Simulation summary

Q: What does r2SCAN meta-GGA give for a substitutional Hg impurity at the Al site (Hg_Al) (next to 2 P and 2 Sb) in Al₃P₂Sb [I4̄m2, #119] (1 out of 15)?
A: The lattice parameter along the a axis is 4.013 Å, the lattice parameter c is 17.45 Å, the average bond length at the dopant site (4 nearest neighbors) is 2.655 Å and the change in average atomic volume is 0.848 %.

Task: estimate the r2SCAN meta-GGA result for a substitutional P impurity at the Sn site (P_Sn) (site 2 of 4) in ordered Sn₀.₄Ge₀.₂Si₀.₄ [P1, #1] (1 out of 12).
Answer: lattice parameter along the a axis 4.169 Å, lattice parameter b 5.911 Å, lattice parameter c 11.00 Å, average bond length at the dopant site (4 nearest neighbors) 2.521 Å and change in average atomic volume -1.452 %

Q: What does r2SCAN meta-GGA give for a substitutional Bi impurity at the Si site (Bi_Si) in HfWSi [Pnma, #62] (1 out of 8)?
A: The lattice parameter along the a axis is 6.959 Å, the lattice parameter b is 3.557 Å, the lattice parameter c is 8.229 Å, the average bond length at the dopant site (9 nearest neighbors) is 2.829 Å and the change in average atomic volume is 3.277 %.

Task: estimate the r2SCAN meta-GGA result for a substitutional Cr impurity at the Zn site (Cr_Zn) in wurtzite ZnS [P6₃mc, #186] (x_Cr = 25%).
Answer: lattice parameter along the a axis 3.794 Å, lattice parameter c 6.381 Å, average bond length at the dopant site (4 nearest neighbors) 2.390 Å and change in average atomic volume 1.535 %